Calculated properties

## CdHg4S3Te2 in R3m
PBEsol results
formation energy per atom: -0.19 eV/atom

## Ge3RuSr in No. 107
AM05 results
cell volume per atom: 19.9 Å³/atom

## cubic BAs in F-43m
AM05 results
static relative permittivity: 9.9

## TaTiN2 in P321, on the lattice of TaMoN2
HSE06 results
density of electronic states g(E) within roughly 0.4 eV on either side of the Fermi level: 0.264 states/eV per atom

## CrCu5 in No. 123, cell parameters taken from CrNi5
LDA results
computed bandgap: 0.00 eV

## Be2S3SeZn2 in No. 6
PET-OMat-S (machine-learned potential) results
remark: without LO-TO splitting
top zone-centre optical mode: 527 cm⁻¹

## AgAlTa in No. 74
PBEsol results
density of electronic states g(E) within roughly 0.2 eV on either side of the Fermi level: 0.504 states/eV per atom
GH: 90.97 GPa
modulus of elasticity (Hill average): 231.6 GPa
Voigt-Reuss-Hill Poisson ratio ν_VRH: 0.273
speed of sound (longitudinal, polycrystalline): 5.168 km/s
transverse elastic wave velocity in the polycrystal: 2.888 km/s

## Rh9Ta2Zr in No. 164
PET-OMat-S (machine-learned potential) results
cell volume per atom: 15.0 Å³/atom

## O3SiZn ilmenite
evGW0@r²SCAN results
computed minimum vertical band gap: 7.037 eV

## Ba2O6RuTl in No. 225
PBEsol results
remark: not the ground state
cell volume per atom: 14.3 Å³/atom

## B11 TiAg in P4/nmm, +1.2% shear strain between [100] and [001]
LDA results
density of electronic states g(E) within roughly 0.2 eV on either side of the Fermi level: 0.515 states/eV per atom
⟨vF⟩: 3.641 10⁵ m/s

## pyrite-type MgSe2
PBEsol results
computed bandgap: 1.61 eV

## HfNi3 in No. 221, cell parameters taken from HfIr3
optB88-vdW results
net spin moment: 0.00 Bohr magnetons per atom

## Na2ThP2 in P-3m1
r²SCAN+SOC results
electron effective mass m*: 0.66 m_e

## K2Pt3Se4 in No. 69
LDA results
remark: doubtful: it relaxed to a cell whose proportions differ from the given one's by over 8%
cell volume per atom: 23.8 Å³/atom

## Cd2MgO3SZn in No. 6, uniaxially strained by -0.8% along [010]
r²SCAN results
cell volume per atom: 15.7 Å³/atom

## Ba4LuO10Y3 in No. 8
PBEsol results
remark: doubtful
directional harmonic mean hole mass ⟨1/mh*⟩⁻¹: 0.881 m_e

## AgF6RbSi in No. 149
PET-MAD-S 1.6 (machine-learned potential) results
GH: 7.34 GPa
modulus of elasticity (Hill average): 20.24 GPa
elastic stiffness constant C11: 57.61 GPa
elastic stiffness constant C12: 48.49 GPa
elastic stiffness constant C13: 16.37 GPa
elastic stiffness constant C33: 23.23 GPa

## CrMo3Ru2 in No. 166
HSE06 results
speed of sound (longitudinal, polycrystalline): 6.495 km/s
transverse elastic wave velocity in the polycrystal: 3.408 km/s
Debye temperature (elastic): 466.9 K

## Ge3Se2Sn3Te4 in No. 8
rev-vdW-DF2 results
remark: doubtful: it includes the strain energy of another functional's geometry
formation energy per atom: -0.24 eV/atom

## YCuIn5 in P4/mmm
LDA results
cell volume per atom: 21.8 Å³/atom

## C6Ta2V3W in No. 99
SevenNet-0 (machine-learned potential) results
cell volume per atom: 10.1 Å³/atom

## F6PbRb2Zn in No. 225, cell parameters taken from Rb2CdZnF6
HSE06 results
computed bandgap: 5.39 eV

## ordered CdS0.4Se0.6 in No. 166
r²SCAN+SOC results
remark: doubtful: the gap is so narrow that the bands may be crossed or inverted
computed minimum vertical band gap: 0.419 eV